Simulation summary

We ran HSE06 on r2SCAN geometries on an In atom (bonded to 4 O and 1 H; to 6 O without the defect; 1.98 Å from the defect) at an O vacancy holding one H (charge -1; as H on metal; the missing O was bonded to 2 In, 1 Ga and 1 Zn; nearest metals Zn at 1.8 Å, In at 1.8 Å, Ga at 1.9 Å, In at 2.7 Å and Ga at 3.3 Å) in amorphous InGaZnO4 (cooled at 270 K/ps) (remark: such values missed their lab check, which had only other elements; a learned potential made the glass; it may ionize in a larger cell; metals trap two of the electrons, and in HSE06 such forms are almost never as stable as charge +1; includes a lasting rearrangement of the glass) and found that its ¹¹⁵In NMR quadrupolar coupling parameter C_Q is 150 MHz.